Simulation summary

crystal & symmetry & system & functional & remark & work function Φ [eV] \\
\hline
orthorhombic SnPd & - & (100) facet, 9.1 Å film & r²SCAN & - & 4.44 \\
NbTaC$_2$ & P$\bar{6}$m2, hexagonal & (11$\bar{2}$0) facet, 5.5 Å film & GGA-PBEsol & doubtful & 3.99 \\